DFT results

With r2SCAN meta-GGA, we obtain for half-Heusler TiNiGe (F-43m) (+1.6% strain applied along the [111] axis) an electron band mass of 0.95 m₀.